DFT results

Formula	System	Theory	Remark	Quadrupole coupling C_Q of ¹⁷O [MHz]	Field-gradient asymmetry η
InGaZnO4 in the amorphous phase	O atom (of a hydroxyl; neighbours Ga at 2.02 Å (which has 5 O), In at 2.28 Å (6 O), In at 2.33 Å (5 O); H at 0.983 Å; 0.98 Å from the defect) at interstitial H (charge +1; as a hydroxyl; nearest metals In at 2.5 Å, In at 2.7 Å, In at 2.7 Å, Ga at 2.7 Å and Ga at 2.8 Å)	HSE06 on r2SCAN geometries	such values missed their lab check; a learned potential made the glass	-5.05	0.58